First-principles data

At the LDA level, In2MgP2 (space group R-3m, No. 166) shows a calculated band gap E_g of 0.00 eV.

According to GW (G₀W₀@PBE), β-cristobalite SiO2 (space group I-42d) (+1.5% biaxial strain in the (110) plane) has a calculated band gap E_g of 8.82 eV. Experimentally, unstrained SiO2 (α-quartz, P3121) has a band gap of 8.9 eV.